Compound  Space group  Case  Functional  Remark  Isotropic ¹¹⁵In hyperfine coupling a [MHz]  Axial ¹¹⁵In hyperfine coupling b (A∥ = a + 2b) [MHz]
bixbyite indium oxide  No. 206  C<sub>O</sub> defect, charge +3, spin 1/2, about C1 symmetry, nucleus: In with 5 O at 2.04 to 2.33 Å, 3.8 Å from the atom with the most spin  DD-PBE0 on HSE06 geometries  this charge is never the stable one; the isotropic part lacks core polarization  186  5.34